- V2MoO6 (P42/mnm, #136), (001) surface plane, film thickness 8.2 Å: v2-sregTM work function 4.33 eV
- AgCuAu2Sn2 (Immm, #71): PET-OMat-S (machine-learned potential) mean atomic volume 19.8 Å^3/atom
- Ba2SeTe (P4/mmm), (110) surface, 6.8 Å film: DFT (r2SCAN) E_vac − E_CBM 2.14 eV
- MoRuIrO6 (P3m1, #156): DFT (PBEsol) DOS within ~0.4 eV of EF 0.339 states/eV per atom, spin polarization near the Fermi level -14.91 %, largest on-site spin moment 1.245 μ_B
- In12GaSn3 (P4/mmm, #123), neutral vacancy on the In sublattice (V_{In}) (site 3 of 5), cell size N_atoms = 32: DFT (PBEsol) DOS within ~0.4 eV of EF 0.499 states/eV per atom
- Sr7Au3 (P63mc, #186), neutral vacancy on the Sr sublattice (V_{Sr}) (site 2 of 3), supercell of 40 atoms, under strontium-rich conditions: DFT (PBEsol) E_f 1.67 eV
- Mo2Ni (I4/mcm, #140): MACE-MPA-0 (machine-learned potential) compression modulus 249 GPa
- Ag2CuAl4 (Imm2, #44), (110) surface plane, film thickness 11.3 Å: hybrid DFT (HSE06) work function 4.30 eV
- Rb2PdI6 (I4/m, #87): DFT (PBEsol) calculated widest gap in the density of states around EF 0.314 eV, calculated energy gap between occupied and unoccupied states 0.314 eV
- La2Cu2P3 (P-1, #2), Sb at the P position (Sb_{P}) (8-fold site), on 1 of 12 sublattice sites: DFT-LDA (remark: doubtful: it includes the strain energy of another functional's geometry) energy of substitution 1.07 eV
- W2TiMoS8 (Pmm2, #25): GFN1-xTB (tight binding) (remark: doubtful: it relaxed to a cell whose proportions differ from the given one's by over 8%) DOS within ~0.4 eV of EF 0.359 states/eV per atom
- PbSn4Te5 (C2/m, #12), neutral vacancy on the Sn sublattice (V_{Sn}) (site 1 of 2), pure-element reservoirs, 30-atom supercell: OFR2 (remark: doubtful: it includes the strain energy of another functional's geometry) E_f 0.86 eV
- PbFe2SnO6 (Pmn21), (010) surface, 11.0 Å film: DFT (PBEsol) (remark: not the ground state) net spin moment 0.69 μB/atom
- Pb4Hf2Ti2SeO11 (P1, #1), dopants close together: PET-OMat-S (machine-learned potential) energy change ΔE on forming the pair from isolated defects -1.068 eV
- Sr2Sb (I4/mmm, #139), Ga at the Sb position (Ga_{Sb}), on 1 of 10 sublattice sites: HSE06+SOC (remark: doubtful) calculated widest gap in the density of states around EF 0.402 eV, calculated energy gap between occupied and unoccupied states 0.402 eV
- Mn2CoZn (P4mm), (110) surface, 6.0 Å film: v2-sregTM work function 4.86 eV